{"compound": "a 2-atom Mn cluster on W(110), with half a layer of O in threefold hollows (2×1)", "system": "lowest form found, including any reaction with the surface", "method": "r2SCAN+rVV10", "remark": "this method missed its lab check; it reacts with the surface, and a lower structure may well be missing", "cluster binding energy per atom vs. separated adatoms on the surface (positive = bound) [eV]": 0.18, "per-atom atomization energy of the supported cluster, to free atoms and the bare surface [eV]": 2.90}
{"compound": "niobium cluster containing 4 atoms, supported on copper(100)", "system": "putative global minimum, unreacted with the surface", "method": "DFT (PBEsol)", "remark": "the same calculation in r2SCAN+rVV10 missed its lab check", "cluster binding energy per atom vs. separated adatoms on the surface (positive = bound) [eV]": 1.97, "energy cost of splitting off one atom as an isolated adatom [eV]": 3.04, "formation energy per atom with respect to bulk metal [eV]": 1.33, "splitting energy into 2-atom + 2-atom adsorbed clusters [eV]": 2.43}
{"compound": "bismuth cluster containing 4 atoms, supported on platinum(111)", "system": "putative global minimum, unreacted with the surface", "method": "RPBE", "remark": "the same calculation in r2SCAN+rVV10 missed its lab check", "cluster binding energy per atom vs. separated adatoms on the surface (positive = bound) [eV]": -0.36, "per-atom atomization energy of the supported cluster, to free atoms and the bare surface [eV]": 3.48, "splitting energy into 2-atom + 2-atom adsorbed clusters [eV]": -0.64}
{"compound": "Mn4 cluster adsorbed on the bare (100) surface of distorted cubic TaN", "system": "putative global minimum, unreacted with the surface", "method": "r2SCAN+rVV10", "remark": "this method missed its lab check; rests on an intact structure that is metastable against reacting with the surface; the slab's magnetism may be an artefact; a soft, vacancy-free slab, unlike the real crystal", "cluster binding energy per atom vs. separated adatoms on the surface (positive = bound) [eV]": 0.53, "energy cost of splitting off one atom as an isolated adatom [eV]": 0.55}
{"compound": "SiO2(101)-supported Au_6 (α-cristobalite phase, 2.4 –OSiMe3 and 2.4 –OH per nm² of surface)", "system": "putative global minimum, unreacted with the surface", "method": "r2SCAN+rVV10", "remark": "this method missed its lab check; may include a change of the surface itself; an atom lies within the surface; includes the cost of raising sunken adatoms to the surface", "cluster binding energy per atom vs. separated adatoms on the surface (positive = bound) [eV]": 1.76, "energy cost of splitting off one atom as an isolated adatom [eV]": 2.94}
{"compound": "Zn_2 cluster on the hydroxylated (-111) surface of monoclinic HfO2 with 2.3 nm⁻² terminal OH and 2.3 nm⁻² bridging OH", "system": "putative global minimum, unreacted with the surface", "method": "r2SCAN+rVV10", "remark": "this method missed its lab check", "cluster binding energy per atom vs. separated adatoms on the surface (positive = bound) [eV]": 0.05, "energy cost of splitting off one atom as an isolated adatom [eV]": 0.09, "formation energy per atom with respect to bulk metal [eV]": 1.16, "per-atom atomization energy of the supported cluster, to free atoms and the bare surface [eV]": 0.52}
{"compound": "tantalum cluster (n = 5) on a bare GaN(10-10) substrate", "system": "putative global minimum, unreacted with the surface", "method": "r2SCAN+rVV10", "remark": "this method missed its lab check; the intact adatom is only metastable; a larger cell may hold a lower, longer shape; rests on an intact structure that is metastable against reacting with the surface", "cluster binding energy per atom vs. separated adatoms on the surface (positive = bound) [eV]": 0.39, "energy cost of splitting off one atom as an isolated adatom [eV]": 0.46}
{"compound": "a 5-atom Zn cluster on bare RuAl(110)", "system": "lowest form found, unreacted with the surface", "method": "RPBE", "remark": "the same calculation in r2SCAN+rVV10 missed its lab check", "cluster binding energy per atom vs. separated adatoms on the surface (positive = bound) [eV]": 0.07, "formation energy per atom with respect to bulk metal [eV]": -0.51, "per-atom atomization energy of the supported cluster, to free atoms and the bare surface [eV]": 1.25, "splitting energy into 3-atom + 2-atom adsorbed clusters [eV]": -0.18}
{"compound": "Au_5 cluster on β-Si3N4(10-10) with 4.5 NH2 and 4.5 NH groups per nm²", "system": "putative global minimum, unreacted with the surface", "method": "rev-vdW-DF2", "remark": "the same calculation in r2SCAN+rVV10 missed its lab check; may include a change of the surface itself", "cluster binding energy per atom vs. separated adatoms on the surface (positive = bound) [eV]": 1.22, "energy cost of splitting off one atom as an isolated adatom [eV]": 0.75}
{"compound": "Sb_5 cluster supported on a MoTe2 monolayer", "system": "putative global minimum, unreacted with the surface", "method": "rev-vdW-DF2", "remark": "the same calculation in r2SCAN+rVV10 missed its lab check", "cluster binding energy per atom vs. separated adatoms on the surface (positive = bound) [eV]": 1.86, "energy cost of splitting off one atom as an isolated adatom [eV]": 1.36, "per-atom atomization energy of the supported cluster, to free atoms and the bare surface [eV]": 2.44, "splitting energy into 3-atom + 2-atom adsorbed clusters [eV]": 2.06}
{"compound": "a 2-atom Re cluster on bare Si(100), with buckled dimers (p(2×2))", "system": "lowest form found, including any reaction with the surface", "method": "HSE06+D3(BJ)//r2SCAN+rVV10", "remark": "the same calculation in r2SCAN+rVV10 missed its lab check; an atom lies within the surface; the lowest form lies wholly beneath the top layer; it reacts with the surface, and a lower structure may well be missing; the program warned about an electronic state", "cluster binding energy per atom vs. separated adatoms on the surface (positive = bound) [eV]": -0.85, "per-atom atomization energy of the supported cluster, to free atoms and the bare surface [eV]": 6.20}
{"compound": "3-atom Re nanocluster on the hydroxylated α-Al2O3(0001) surface carrying 15.3 bridging OH per nm²", "system": "putative global minimum, unreacted with the surface", "method": "DFT (PBEsol)", "remark": "the same calculation in r2SCAN+rVV10 missed its lab check", "cluster binding energy per atom vs. separated adatoms on the surface (positive = bound) [eV]": 3.27, "formation energy per atom with respect to bulk metal [eV]": 4.85, "per-atom atomization energy of the supported cluster, to free atoms and the bare surface [eV]": 3.94}
{"compound": "bismuth cluster containing 4 atoms, supported on aluminum(111)", "system": "putative global minimum, unreacted with the surface", "method": "r2SCAN+rVV10", "remark": "this method missed its lab check", "cluster binding energy per atom vs. separated adatoms on the surface (positive = bound) [eV]": -0.12, "energy cost of splitting off one atom as an isolated adatom [eV]": -0.14, "per-atom atomization energy of the supported cluster, to free atoms and the bare surface [eV]": 2.73, "splitting energy into 2-atom + 2-atom adsorbed clusters [eV]": -0.11}
{"compound": "Mg_4 cluster on H-terminated 4H-SiC(0001) (one H per top-layer Si atom)", "system": "putative global minimum, unreacted with the surface", "method": "rev-vdW-DF2", "remark": "the same calculation in r2SCAN+rVV10 missed its lab check; a larger cell may hold a lower, longer shape", "cluster binding energy per atom vs. separated adatoms on the surface (positive = bound) [eV]": 0.24, "energy cost of splitting off one atom as an isolated adatom [eV]": 0.55, "formation energy per atom with respect to bulk metal [eV]": 1.01, "per-atom atomization energy of the supported cluster, to free atoms and the bare surface [eV]": 0.36, "splitting energy into 2-atom + 2-atom adsorbed clusters [eV]": 0.77}
{"compound": "palladium cluster containing 4 atoms, supported on silver(111)", "system": "putative global minimum, unreacted with the surface", "method": "r2SCAN+rVV10", "remark": "this method missed its lab check; rests on an intact structure that is metastable against reacting with the surface", "cluster binding energy per atom vs. separated adatoms on the surface (positive = bound) [eV]": 0.48, "energy cost of splitting off one atom as an isolated adatom [eV]": 0.76, "per-atom atomization energy of the supported cluster, to free atoms and the bare surface [eV]": 3.55, "splitting energy into 2-atom + 2-atom adsorbed clusters [eV]": 1.06}
{"compound": "Zn_5 cluster supported on a MoSe2 monolayer", "system": "putative global minimum, unreacted with the surface", "method": "rev-vdW-DF2", "remark": "the same calculation in r2SCAN+rVV10 missed its lab check; a larger cell may hold a lower, longer shape", "cluster binding energy per atom vs. separated adatoms on the surface (positive = bound) [eV]": 0.17, "energy cost of splitting off one atom as an isolated adatom [eV]": 0.26, "formation energy per atom with respect to bulk metal [eV]": 0.78, "per-atom atomization energy of the supported cluster, to free atoms and the bare surface [eV]": 0.33, "splitting energy into 3-atom + 2-atom adsorbed clusters [eV]": 0.35}
{"compound": "Zn_6 adsorbed on a 2D h-BN monolayer", "system": "putative global minimum, unreacted with the surface", "method": "HSE06+D3(BJ)//r2SCAN+rVV10", "remark": "the same calculation in r2SCAN+rVV10 missed its lab check; a larger cell may hold a lower, longer shape", "cluster binding energy per atom vs. separated adatoms on the surface (positive = bound) [eV]": 0.14, "per-atom atomization energy of the supported cluster, to free atoms and the bare surface [eV]": 0.37, "splitting energy into 4-atom + 2-atom adsorbed clusters [eV]": 0.24}
{"compound": "Pt_2 on Mo(110)-(2×1)-O (0.5 ML, threefold hollow sites)", "system": "lowest-energy configuration found, surface reaction allowed", "method": "DFT (PBEsol)", "remark": "the same calculation in r2SCAN+rVV10 missed its lab check; may include a change of the surface itself; it reacts with the surface, and a lower structure may well be missing", "cluster binding energy per atom vs. separated adatoms on the surface (positive = bound) [eV]": 0.18, "formation energy per atom with respect to bulk metal [eV]": 0.25}
{"compound": "Nb_3 cluster supported on a WSe2 monolayer", "system": "putative global minimum, unreacted with the surface", "method": "r2SCAN+rVV10", "remark": "this method missed its lab check; the intact adatom is only metastable", "cluster binding energy per atom vs. separated adatoms on the surface (positive = bound) [eV]": 1.73, "energy cost of splitting off one atom as an isolated adatom [eV]": 3.20}
{"compound": "6-atom Mn nucleus on a substrate-free MoS2 monolayer with one S vacancy for every 16 top S sites", "system": "putative global minimum, unreacted with the surface", "method": "DFT (PBEsol)", "remark": "the same calculation in r2SCAN+rVV10 missed its lab check; each separated part has a vacancy of its own; the program warned about an electronic state; a cluster changed between flat and heaped in this method; its magnetic state differs between methods; the flat form isn't level", "cluster binding energy per atom vs. separated adatoms on the surface (positive = bound) [eV]": -0.74, "splitting energy into 4-atom + 2-atom adsorbed clusters [eV]": 0.28}
{"compound": "silver cluster containing 3 atoms, supported on rhodium(111)", "system": "putative global minimum, unreacted with the surface", "method": "DFT (PBEsol)", "remark": "the same calculation in r2SCAN+rVV10 missed its lab check", "cluster binding energy per atom vs. separated adatoms on the surface (positive = bound) [eV]": 0.18, "energy cost of splitting off one atom as an isolated adatom [eV]": 0.36, "formation energy per atom with respect to bulk metal [eV]": 0.12, "per-atom atomization energy of the supported cluster, to free atoms and the bare surface [eV]": 2.97}
{"compound": "nickel cluster (n = 4) on a bare AlN(10-10) substrate", "system": "putative global minimum, unreacted with the surface", "method": "rev-vdW-DF2", "remark": "the same calculation in r2SCAN+rVV10 missed its lab check", "cluster binding energy per atom vs. separated adatoms on the surface (positive = bound) [eV]": 0.70, "energy cost of splitting off one atom as an isolated adatom [eV]": 0.82}
{"compound": "nickel cluster containing 3 atoms, supported on iridium(111)", "system": "putative global minimum, unreacted with the surface", "method": "r2SCAN+rVV10", "remark": "this method missed its lab check", "cluster binding energy per atom vs. separated adatoms on the surface (positive = bound) [eV]": 0.24, "energy cost of splitting off one atom as an isolated adatom [eV]": 0.58, "formation energy per atom with respect to bulk metal [eV]": 0.54, "per-atom atomization energy of the supported cluster, to free atoms and the bare surface [eV]": 4.30}
{"compound": "a 6-atom Fe cluster on bare WC(0001), ending in W", "system": "lowest form found, unreacted with the surface", "method": "RPBE", "remark": "the same calculation in r2SCAN+rVV10 missed its lab check; a larger cell may hold a lower, longer shape", "cluster binding energy per atom vs. separated adatoms on the surface (positive = bound) [eV]": 0.26, "energy cost of splitting off one atom as an isolated adatom [eV]": 0.41, "formation energy per atom with respect to bulk metal [eV]": 0.30, "per-atom atomization energy of the supported cluster, to free atoms and the bare surface [eV]": 3.97, "splitting energy into 4-atom + 2-atom adsorbed clusters [eV]": 0.61, "splitting energy into 3-atom + 3-atom adsorbed clusters [eV]": 0.63}